Computed values

Within r2SCAN meta-GGA, NdTeF (P4/nmm, no. 129) is found to have an electron-phonon coupling λ with 0.1 electrons per atom in r2SCAN of 0.58, a logarithmic mean energy of the phonons that couple with 0.1 electrons per atom in r2SCAN of 12.5 meV, a superconducting temperature by anisotropic theory with 0.1 electrons per atom in r2SCAN of 3.4 K and a superconducting temperature with 0.1 electrons per atom in r2SCAN of 2.7 K.

the (121) Ho2Ni3Si5 surface (Ibam, no. 72) (spin-unpolarized) was studied in r2SCAN meta-GGA, where its surface energy equals 1.65 J/m2.

TlBiSe2 (R-3m, no. 166) was studied in r²SCAN+rVV10, where its magnetic moment equals 0.00 μB/atom.

Within PBEsol+U+V, delafossite CuCoO2 (R-3m) (element: Co) is found to have a mean U by linear response of 8.66 eV, a mean V to the ligands by linear response of 1.11 eV and a d share of the valence-band top by PBEsol+U+V of 80 %.

the (111) MnFeSi2 surface (P21, no. 4) was studied in r2SCAN meta-GGA, where its surface energy equals 2.02 J/m2.

Within r²SCAN+rVV10, alpha-GeSe is found to have a shear modulus of 20 GPa and a Young's modulus of 49 GPa.

Within r²SCAN0, Hf2ZrO6 (I41/amd, no. 141) is found to have a volume of 14.0 Å³/atom.

the (221) HfTaNi surface (P4/mbm, no. 127) (spin-unpolarized) was studied in r2SCAN meta-GGA, where its surface energy equals 2.45 J/m2.